Within r2SCAN meta-GGA, Zn2AuCu2Ti2 (R-3m) is found to have a N(EF) of 0.33 per eV per atom. Within r2SCAN meta-GGA, AuCuPd2 (R-3m) is found to have a N(EF) of 0.51 per eV per atom. VCo2Ge (Fm-3m) was studied in r2SCAN meta-GGA, where its bare plasma frequency ωpl equals 3.22 eV, its rms electron group velocity at EF equals 2.53 ×10⁵ m/s, its electrical resistivity times electron MFP equals 12.8 ×10⁻¹⁶ Ω m² and its transport spin polarization Pt equals 100 %. C16H15ClN2O2S (P-1) was studied in r2SCAN+rVV10, where its electron band mass equals 15.00 m_0. Within HSE06 hybrid DFT, Cs3RbAu4 (Pmmm) is found to have a theoretical direct gap Eg^dir of 0.97 eV, a theoretical E_gap with SO coupling of 0.80 eV and a theoretical smallest direct gap including spin–orbit coupling (SOC) of 0.94 eV. C12H14Cl2N2Sn (P21/c) was studied in r2SCAN+rVV10, where its electron density-of-states effective mass equals 5.8 m_0, its 300 K effective density of conduction-band states NC equals 3.5e+20 cm^-3, its energy separation to the next conduction band equals 0.00 eV, its mh equals 7.8 m_0, its hole DOS effective mass equals 8.5 m_0 and its NV (300 K) equals 6.2e+20 cm^-3. Within r2SCAN+U+rVV10 shifted to the HSE06 gap, Ti3SBr6Cl (P3m1) is found to have a refractive index perpendicular to the c axis at 589 nm of 2.42 and a refractive index n in the crystallographic c direction at λ = 589 nm of 2.18. Within r2SCAN+rVV10, K3TeI7 (Cm) is found to have a principal EFG component Vzz at the Te site of -16.3 ×10²¹ V/m² and an electric field gradient asymmetry η at the tellurium nucleus of 0.07.